* wurtzite-phase Al₀.₆₇Sc₀.₃₃N (0001) layer between two grounded Ti-terminated TiN (111) contacts, 10-cation-layer monodomain film, minority cations ordered in zigzag chains, sharp interfaces, NaCl-type TiN electrodes strained to the film lattice, layer index increasing in the direction of the polarization: r2SCAN+rVV10 (remark: not checked against measurements; the electrode is strained by up to 5.6%) PDOS of cation plane 7 at the Fermi level 0.00019 per eV per cation, PDOS of cation plane 8 at the Fermi level 0.00098 per eV per cation, PDOS of cation plane 9 at the Fermi level 0.0069 per eV per cation, PDOS of cation plane 10 at the Fermi level 0.023 per eV per cation
* bond scission of adsorbed CH₃O that gives HCHO* and H* on platinum (111): harmonic transition-state theory on r2SCAN+rVV10//rev-vdW-DF2 (remark: the same calculation in rev-vdW-DF2 missed its lab check on barriers) base-10 logarithm of the forward reaction rate constant in s⁻¹ at 200 °C 10.7, base-10 logarithm of the forward reaction rate constant in s⁻¹ at 300 °C 11.0, base-10 logarithm of the forward reaction rate constant in s⁻¹ at 400 °C 11.3, log10 of the reverse reaction rate per site in s⁻¹ at unit coverages and 300 °C 6.4